Calculated properties

At the vdW-DF-cx level, TiAg2Al5 in I4/mmm, no. 139 (same cell size and shape as TiCo2Al5) shows a density of states within about 0.2 eV of the Fermi energy of 0.383 states/eV per atom.
At the MACE-MPA-0 (machine-learned potential) level, Ca2PdAu3Al2 in P3m1, no. 156 shows an arithmetic mean of the Voigt and Reuss shear moduli of 28.79 GPa, a polycrystalline Young's modulus (Hill) of 71.92 GPa, a C11 of 108.2 GPa, a C12 of 47.63 GPa, a C13 of 22.68 GPa and a C33 of 58.20 GPa.
At the AM05 level, RbCl2 in I4/mmm, no. 139 shows an effective mass of electrons of 1.43 mₑ.
According to TASK, Cd2ZnSSe2 in Cmc2_1, no. 36 (ε_[100] = +1.2%, uniaxial) has a theoretical band-gap energy of 2.47 eV.